Calculated properties

Within r2SCAN+D3(BJ), Al<sub>2</sub>SeSi (space group I-42d, #122) is found to have a calculated direct gap E<sub>g</sub>,dir of 1.651 eV.